First-principles data

Task: estimate the r2SCAN result for BaCuScSeS2 [Cmcm].
Answer: highest phonon frequency 312 cm-1, highest longitudinal phonon frequency at gamma 312 cm-1, mean phonon frequency 165 cm-1, Debye temperature of the mean phonon frequency 317 K, widest phonon gap 0 cm-1 and zero point energy 30.8 meV/atom

Q: What does r²SCAN+rVV10 give for In3BiS6 [P21/m]?
A: The highest phonon frequency is 353 cm-1, the highest longitudinal phonon frequency at gamma is 353 cm-1, the mean phonon frequency is 180 cm-1, the Debye temperature of the mean phonon frequency is 345 K, the widest phonon gap is 24 cm-1 and the zero point energy is 33.4 meV/atom.

Task: estimate the r2SCAN result for Sc4Cu3Ba3O12 [I4/mcm].
Answer: highest phonon frequency 713 cm-1, mean phonon frequency 304 cm-1, Debye temperature of the mean phonon frequency 583 K, widest phonon gap 14 cm-1, zero point energy 56.5 meV/atom and isochoric specific heat at 298 K 0.459 J/(g K)

Task: estimate the r²SCAN+rVV10 result for aluminum monoselenide [C2/m].
Answer: highest phonon frequency 476 cm-1, mean phonon frequency 216 cm-1, Debye temperature of the mean phonon frequency 414 K, widest phonon gap 47 cm-1, zero point energy 40.1 meV/atom and isochoric specific heat at 298 K 0.421 J/(g K)

Task: estimate the r2SCAN result for GaCoMn2 [Imm2].
Answer: highest phonon frequency 294 cm-1, mean phonon frequency 191 cm-1, Debye temperature of the mean phonon frequency 366 K, widest phonon gap 0 cm-1, zero point energy 35.5 meV/atom and isochoric specific heat at 298 K 0.388 J/(g K)

Task: estimate the r2SCAN result for Y3Si6N11 [P4bm].
Answer: highest phonon frequency 1214 cm-1, highest longitudinal phonon frequency at gamma 1214 cm-1, mean phonon frequency 526 cm-1, Debye temperature of the mean phonon frequency 1008 K, widest phonon gap 92 cm-1 and zero point energy 97.7 meV/atom

Task: estimate the r²SCAN+U result for Mg2CrWO6 [P1].
Answer: highest phonon frequency 806 cm-1, highest longitudinal phonon frequency at gamma 803 cm-1, mean phonon frequency 392 cm-1, Debye temperature of the mean phonon frequency 753 K, widest phonon gap 56 cm-1 and zero point energy 73.0 meV/atom

Task: estimate the r²SCAN+U result for Ga5MnLa3O14 [P321].
Answer: highest phonon frequency 770 cm-1, mean phonon frequency 352 cm-1, Debye temperature of the mean phonon frequency 675 K, widest phonon gap 29 cm-1, zero point energy 65.5 meV/atom and isochoric specific heat at 298 K 0.421 J/(g K)